Computed values

DFT-r2SCAN run on Li7AmO6 (space group R3) finished: m_h (∥ ab) = 24 m_e, hole eff. mass (c direction) = 6.2 m_e
DFT-r2SCAN run on Sn6TaOF15 (space group Cc) finished: hole eff. mass (c direction) = 2.0 m_e, effective mass of holes in the a direction = 8.9 m_e, effective hole mass parallel to b = 20 m_e
r2SCAN+rVV10 run on C15H12Cl2N2O2 (space group No. 2) finished: effective mass of holes at 12° to the a-axis = 7.1 m_e, hole mass m_h at 6 degrees from [1−1−1] = 29 m_e
DFT-r2SCAN run on holmium arsenate (space group No. 141) finished: m_h (∥ ab) = 2.5 m_e, hole eff. mass (c direction) = 6.1 m_e
r2SCAN+U run on MgCoMn3O8 (magnesium cobalt manganese oxide) (space group No. 166) finished: m_h (∥ ab) = 2.7 m_e, hole eff. mass (c direction) = 34 m_e
DFT-r2SCAN run on Ca2NiH4 (calcium nickel hydride) (space group No. 15) finished: [10−1] hole mass = 1.5 m_e, hole eff. mass (20° from ab-plane normal) = 10 m_e, effective hole mass parallel to b = 11 m_e
r2SCAN+rVV10 run on KBaTaS4 (potassium barium tantalum sulfide) (space group No. 11) finished: effective hole mass parallel to b = 0.65 m_e, [10−1] hole mass = 2.3 m_e, hole mass m_h at 11 degrees from [101] = 12 m_e
DFT-r2SCAN run on TlZnRuF6 (thallium zinc ruthenium fluoride) (space group No. 74) finished: effective hole mass parallel to b = 2.5 m_e
DFT-r2SCAN run on SrAlO(BO3) (space group No. 56) finished: hole eff. mass (c direction) = 2.3 m_e, effective mass of holes in the a direction = 3.9 m_e
r2SCAN+U run on U2(PO4)3 (space group No. 9) finished: hole effective mass at 7° from the a* axis = 14 m_e, m_h at 7° to [001] = 25 m_e, effective hole mass parallel to b = 30 m_e
r2SCAN+rVV10 run on C4H9Br2NO2 (space group No. 19) finished: hole eff. mass (c direction) = 17 m_e, effective mass of holes in the a direction = 27 m_e, effective hole mass parallel to b = 41 m_e
r2SCAN+rVV10 run on RbAuUSeS2 (space group Cmcm) finished: effective mass of holes in the a direction = 1.3 m_e, hole eff. mass (c direction) = 24 m_e
r2SCAN+U run on MnWO3Cl2 (space group No. 63) finished: effective mass of holes in the a direction = 0.93 m_e
DFT-r2SCAN run on Na3CuO2 (space group Ibam) finished: hole eff. mass (c direction) = 0.66 m_e, effective mass of holes in the a direction = 3.0 m_e, effective hole mass parallel to b = 6.9 m_e
DFT-r2SCAN run on Cs3AlGe2O7 (space group No. 15) finished: hole effective mass at 16° from the a* axis = 9.7 m_e, effective hole mass parallel to b = 25 m_e
DFT-r2SCAN run on NaRaY(BO3)2 (space group No. 148) finished: m_h (∥ ab) = 1.4 m_e
r2SCAN+rVV10 run on RbSrAsS4 (space group No. 11) finished: effective hole mass parallel to b = 0.38 m_e, hole mass m_h at 2 degrees from [10−1] = 12 m_e, hole mass m_h at 19 degrees from [101] = 22 m_e
DFT-r2SCAN run on Mg2ZnSb2 (magnesium zinc antimonide) (space group No. 156) finished: m_h (∥ ab) = 0.71 m_e, hole eff. mass (c direction) = 0.68 m_e
DFT-r2SCAN run on BiAlO3 (bismuth aluminum oxide) (space group No. 14) finished: hole effective mass at 6° from the a* axis = 0.95 m_e, m_h at 6° to [001] = 2.6 m_e, effective hole mass parallel to b = 3.2 m_e
DFT-r2SCAN run on Zn2WMoN4 (space group P-6m2) finished: m_h (∥ ab) = 0.70 m_e, hole eff. mass (c direction) = 0.85 m_e
r2SCAN+rVV10 run on Sn5O6 (tin oxide) (space group No. 14) finished: hole effective mass at 7° from the a* axis = 0.54 m_e, effective hole mass parallel to b = 0.67 m_e, m_h at 7° to [001] = 2.7 m_e
r2SCAN+rVV10 run on C10H9N3O2 (space group No. 2) finished: effective mass of holes at 14° to the a-axis = 2.6 m_e, hole mass m_h at 9 degrees from [1−11] = 4.9 m_e, hole effective mass at 20° from the normal to the ac plane = 10 m_e
r2SCAN+U run on MgMn3CrO8 (magnesium manganese chromium oxide) (space group No. 8) finished: hole eff. mass (21° from ab-plane normal) = 1.2 m_e, effective hole mass parallel to b = 4.6 m_e
DFT-r2SCAN run on Ba3Sr3PuO8 (barium strontium plutonium oxide) (space group No. 166) finished: m_h (∥ ab) = 29 m_e, hole eff. mass (c direction) = 6.2 m_e
DFT-r2SCAN run on SrCa2BN3 (space group No. 123) finished: m_h (∥ ab) = 0.53 m_e
DFT-r2SCAN run on BaAg2GaF8 (barium silver gallium fluoride) (space group No. 2) finished: hole mass m_h at 28 degrees from [101] = 7.1 m_e, hole mass m_h at 4 degrees from [10−1] = 19 m_e, hole effective mass at 13° from the normal to the ac plane = 25 m_e
r2SCAN+rVV10 run on SrSe (space group R3m) finished: m_h (∥ ab) = 2.4 m_e, hole eff. mass (c direction) = 0.24 m_e
r2SCAN+U run on CaCoF5 (calcium cobalt fluoride) (space group No. 15) finished: hole effective mass along a* = 1.8 m_e, effective hole mass parallel to b = 17 m_e, hole eff. mass (c direction) = 50 m_e
DFT-r2SCAN run on Sm2UN4 (space group Pbam) finished: effective hole mass parallel to b = 1.1 m_e, hole eff. mass (c direction) = 1.3 m_e, effective mass of holes in the a direction = 1.8 m_e
r2SCAN+U run on Ba3UHf2O9 (barium uranium hafnium oxide) (space group No. 164) finished: m_h (∥ ab) = 3.4 m_e
r2SCAN+U run on Na2V(SO4)F3 (space group No. 2) finished: [01−1] hole mass = 39 m_e
DFT-r2SCAN run on Sr3Ce2PuN6 (strontium cerium plutonium nitride) (space group No. 12) finished: effective hole mass parallel to b = 0.66 m_e, hole effective mass at 19° from the a* axis = 2.0 m_e, m_h at 19° to [001] = 4.7 m_e